First-principles data

## initially clean Pt(111) after adsorption of 11.2 Cl atoms per nm², surface area of 0.80 nm² per cell
r²SCAN+rVV10 results
remark: a rebuilt layer, which a real surface needn't reach; from a provisional projection; r2SCAN+rVV10's magnetism here may be an artefact
initial-state average ICOHP of the back bonds to Pt left unbroken, for surface Pt that gains 1 added Cl neighbours: -1.08 eV
final-state average ICOHP of the unbroken back bonds to Pt of surface Pt atoms having 1 added Cl neighbors: -1.05 eV